DFT results

We ran r2SCAN+rVV10 on a bilayer of GaSe-type Ga2SSe (S-Ga-Ga-Se from the bottom) with its upper layer shifted 7/12 of the cell's long diagonal from AbbA AccA stacking (sites lettered from the bottom, anions in capitals, AbbA BaaB is at 1/3) (remark: not checked against measurements) and found that its energy relative to AbbA BaaB stacking is 9.83 meV per unit cell, its spacing of the atomic planes bounding the van der Waals gap is 3.318 angstrom and its potential step ΔV (upper minus lower vacuum) is 429.7 mV.

When Te-In-In-Se-Se-In-In-Te (bottom to top) In2SeTe bilayer of GaSe-type layers in AbbA CbbC stacking (bottom-up stacking notation, uppercase anions) is calculated with rev-vdW-DF2 (remark: not checked against measurements; sensitive to the choice of valence shells), the energy relative to AbbA BaaB stacking is -19.13 meV per unit cell and the spacing of the atomic planes bounding the van der Waals gap is 2.817 angstrom.

We ran DFT (LDA) on a bilayer of GaSe-type In2SSe (S-In-In-Se from the bottom) on GaSe-type In2SSe (Se-In-In-S from the bottom) in AbbA AccA stacking (bottom-up stacking notation, uppercase anions) (remark: not checked against measurements) and found that its energy relative to AbbA BaaB stacking is 81.82 meV per unit cell and its spacing of the atomic planes bounding the van der Waals gap is 3.653 angstrom.